First-principles data

GaZr₃ [Pm-3n] was studied in MACE-MPA-0 (machine-learned potential), where its ΔE_f equals -0.33 eV atom⁻¹.